Simulation summary

[harmonic transition-state theory on RPBE//rev-vdW-DF2] the reaction Ir(EtCp)(cod)* → Ir(cyclo[CCH2CH2CHCHCH2CH2CH])(EtCp)* + H* on Ir(211) precovered with 7.7 NH per nm², 1.82 nm² cell, cod: 1,5-cyclooctadiene (remark: an adsorbed state may be short-lived; may be too fast, as any rise to the separated fragments isn't counted; the reactant is unbound in this method, so this means little): 200 °C forward rate constant, log10(k/s⁻¹) = -0.9, 300 °C forward rate constant, log10(k/s⁻¹) = 1.5, 400 °C forward rate constant, log10(k/s⁻¹) = 3.2
[harmonic transition-state theory on RPBE//rev-vdW-DF2] the reaction Al(dmap)Cl2* → AlCl2* + dmap* on Al-terminated NiAl(100), dmap: 1-dimethylamino-2-propoxide (remark: only an estimate, as no saddle converged; further bonds break past the saddle): 200 °C forward rate constant, log10(k/s⁻¹) = 2.4, 300 °C forward rate constant, log10(k/s⁻¹) = 4.5, 400 °C forward rate constant, log10(k/s⁻¹) = 6.0, common logarithm of the rate constant of the back reaction in s⁻¹ per site, at 300 °C and unit coverages = 4.0, log10 of the reaction probability per incident gas molecule at 300 °C = -5.7
[harmonic transition-state theory on RPBE//rev-vdW-DF2] CH2CHCH2(ads) → CH2CHCH(ads) + H(ads) on the Rh(100) surface: 200 °C forward rate constant, log10(k/s⁻¹) = 8.7, 300 °C forward rate constant, log10(k/s⁻¹) = 9.4, 400 °C forward rate constant, log10(k/s⁻¹) = 9.9, common logarithm of the rate constant of the back reaction in s⁻¹ per site, at 300 °C and unit coverages = 8.8
[harmonic transition-state theory on rev-vdW-DF2] the reaction AlHI2* → AlI2* + H* on Al-terminated D023-ZrAl3(110) (remark: this method missed its lab check on barriers): 200 °C forward rate constant, log10(k/s⁻¹) = 10.4, 300 °C forward rate constant, log10(k/s⁻¹) = 11.0, 400 °C forward rate constant, log10(k/s⁻¹) = 11.4, common logarithm of the rate constant of the back reaction in s⁻¹ per site, at 300 °C and unit coverages = 11.7, log10 of the reaction probability per incident gas molecule at 300 °C = 0.0
[harmonic transition-state theory on optB88-vdW//rev-vdW-DF2] elementary step CH3CH2CH2* + * → CH3CHCH2* + H* on Ni2Al3(10-11) with Al termination (remark: the same calculation in rev-vdW-DF2 missed its lab check on barriers): 200 °C forward rate constant, log10(k/s⁻¹) = 3.2, 300 °C forward rate constant, log10(k/s⁻¹) = 4.9, 400 °C forward rate constant, log10(k/s⁻¹) = 6.2, common logarithm of the rate constant of the back reaction in s⁻¹ per site, at 300 °C and unit coverages = 2.1
[harmonic transition-state theory on optB88-vdW//rev-vdW-DF2] the reaction SiH2I2* → SiH2I* + I* on Si-terminated Mo5Si3(110) (remark: the same calculation in rev-vdW-DF2 missed its lab check on barriers; the barrier may be too low, as DFT didn't follow the whole path; it probably has a faster way to split): 200 °C forward rate constant, log10(k/s⁻¹) = 8.0, 300 °C forward rate constant, log10(k/s⁻¹) = 8.9, 400 °C forward rate constant, log10(k/s⁻¹) = 9.5, common logarithm of the rate constant of the back reaction in s⁻¹ per site, at 300 °C and unit coverages = 0.7, log10 of the reaction probability per incident gas molecule at 300 °C = 0.0
[harmonic transition-state theory on rev-vdW-DF2] AlH3(N(CH3)3)* dissociation to AlH3* and N(CH3)3* on a molybdenum (110) surface precovered with 5.3 Br nm⁻², slab area 1.12 × 10⁻¹⁴ cm² per cell (remark: this method missed its lab check on clean surfaces' barriers; the layer rearranges into a higher form than its reference, and a lower one may exist; it may split as it lands; only an estimate, as no saddle converged; may be too fast, as any rise to the separated fragments isn't counted): 200 °C forward rate constant, log10(k/s⁻¹) = -3.5, 300 °C forward rate constant, log10(k/s⁻¹) = -0.4, 400 °C forward rate constant, log10(k/s⁻¹) = 1.8
[harmonic transition-state theory on RPBE//rev-vdW-DF2] MoBr4* dissociation into MoBr3* and Br* on Si-terminated Mo3Si(110) with 14.8 preadsorbed H atoms per nm², slab area 1.35 × 10⁻¹⁴ cm² per cell (remark: the layer rearranges into a higher form than its reference, and a lower one may exist; an adsorbed state may be short-lived; may be too fast, as any rise to the separated fragments isn't counted): 200 °C forward rate constant, log10(k/s⁻¹) = 8.0, 300 °C forward rate constant, log10(k/s⁻¹) = 8.8, 400 °C forward rate constant, log10(k/s⁻¹) = 9.4
[harmonic transition-state theory on RPBE//rev-vdW-DF2] Nb(CH3)3Cl2(ads) → Nb(CH2)(CH3)2Cl2(ads) + H(ads) on NbSi2(10-12) (Si termination, Si precoverage 13.7 nm⁻²), slab area 1.53 × 10⁻¹⁴ cm² per cell (remark: an adsorbed state may be short-lived; a ligand has nearly left the adsorbed molecule; the layer has a lower arrangement that the search missed; may be too fast, as any rise to the separated fragments isn't counted; the reactant is unbound in this method, so this means little): 200 °C forward rate constant, log10(k/s⁻¹) = 2.9, 300 °C forward rate constant, log10(k/s⁻¹) = 4.7, 400 °C forward rate constant, log10(k/s⁻¹) = 5.9
[harmonic transition-state theory on rev-vdW-DF2] SiH2I2* → SiH2I* + I* step on Co/Si-terminated CoSi(100) carrying 2.6 preadsorbed acetylacetonate (acac) ligands per nm², 1.56 nm² cell, acac: acetylacetonate (remark: this method missed its lab check on clean surfaces' barriers; it may split as it lands): 200 °C forward rate constant, log10(k/s⁻¹) = 10.2, 300 °C forward rate constant, log10(k/s⁻¹) = 10.6, 400 °C forward rate constant, log10(k/s⁻¹) = 11.0
[harmonic transition-state theory on RPBE//rev-vdW-DF2] CH2NH* → CH2* + NH* on the Si-terminated HfSi(210) surface (b < c < a): 200 °C forward rate constant, log10(k/s⁻¹) = 0.2, 300 °C forward rate constant, log10(k/s⁻¹) = 2.6, 400 °C forward rate constant, log10(k/s⁻¹) = 4.3, common logarithm of the rate constant of the back reaction in s⁻¹ per site, at 300 °C and unit coverages = -6.8, log10 of the reaction probability per incident gas molecule at 300 °C = -6.6
[harmonic transition-state theory on RPBE//rev-vdW-DF2] H loss from adsorbed CHCCHCC to give CCCHCC* and H* on the Al/Co termination of CoAl(110) after preadsorption of 3.3 I atoms nm⁻², slab area 0.91 × 10⁻¹⁴ cm² per cell (remark: the barrier may be too high, as the path starts above the reactants' lowest state): 200 °C forward rate constant, log10(k/s⁻¹) = 1.4, 300 °C forward rate constant, log10(k/s⁻¹) = 3.5, 400 °C forward rate constant, log10(k/s⁻¹) = 5.0, common logarithm of the rate constant of the back reaction in s⁻¹ per site, at 300 °C and unit coverages = 4.1
[harmonic transition-state theory on r2SCAN+rVV10//rev-vdW-DF2] splitting of SiF3N(CH3)2* into N(CH3)2* + SiF3* on the mixed silicon/titanium-terminated Ti5Si3(0001) surface (remark: the same calculation in rev-vdW-DF2 missed its lab check on barriers; run without spin, with rev-vdW-DF2's change with spin added; the program warned about an electronic state): 200 °C forward rate constant, log10(k/s⁻¹) = 6.4, 300 °C forward rate constant, log10(k/s⁻¹) = 7.6, 400 °C forward rate constant, log10(k/s⁻¹) = 8.5, common logarithm of the rate constant of the back reaction in s⁻¹ per site, at 300 °C and unit coverages = 1.3, log10 of the reaction probability per incident gas molecule at 300 °C = 0.0
[harmonic transition-state theory on optB88-vdW//rev-vdW-DF2] elementary step Ti(cyclo[CCHCHCHCH])* → Ti* + cyclo[CCHCHCHCH]* over TiN(100) with mixed N/Ti termination (remark: the same calculation in rev-vdW-DF2 missed its lab check on barriers): 200 °C forward rate constant, log10(k/s⁻¹) = -16.5, 300 °C forward rate constant, log10(k/s⁻¹) = -11.2, 400 °C forward rate constant, log10(k/s⁻¹) = -7.5, common logarithm of the rate constant of the back reaction in s⁻¹ per site, at 300 °C and unit coverages = 8.8
[harmonic transition-state theory on rev-vdW-DF2] reaction Cu(vtms)* → Cu* + vtms* on Al/Cu-terminated θ-CuAl2(101), vtms: vinyltrimethylsilane, SiC5H12 (remark: this method missed its lab check on barriers; the saddle has no imaginary mode on a rigid slab): 200 °C forward rate constant, log10(k/s⁻¹) = 8.3, 300 °C forward rate constant, log10(k/s⁻¹) = 8.9, 400 °C forward rate constant, log10(k/s⁻¹) = 9.4, common logarithm of the rate constant of the back reaction in s⁻¹ per site, at 300 °C and unit coverages = 8.4
[harmonic transition-state theory on optB88-vdW//rev-vdW-DF2] CH3C(CH2)CH3* → CH3C(CH)CH3* + H* on Al/Ru-terminated RuAl(110) (remark: the same calculation in rev-vdW-DF2 missed its lab check on barriers): 200 °C forward rate constant, log10(k/s⁻¹) = 10.4, 300 °C forward rate constant, log10(k/s⁻¹) = 10.8, 400 °C forward rate constant, log10(k/s⁻¹) = 11.2, common logarithm of the rate constant of the back reaction in s⁻¹ per site, at 300 °C and unit coverages = 9.2, log10 of the reaction probability per incident gas molecule at 300 °C = 0.0